Calculated properties

PBEsol run on CoRh (P4/nmm, #129) finished: mean atomic volume = 12.1 A^3/atom
HSE06 run on Y6RuI10 (P-1) finished: computed lowest direct bandgap = 0.74 eV, computed energy gap including spin-orbit interaction = 0.68 eV